DFT results

Mo2 Se6 V1 in C2/m | rev-vdW-DF2 | density 6.375 g cm⁻³ | average nearest-neighbor distance 2.495 Å | unit cell dimension a 16.26 Å | cell length b 3.293 Å | c-axis lattice parameter 7.525 Å | β angle of the conventional unit cell 112.1 °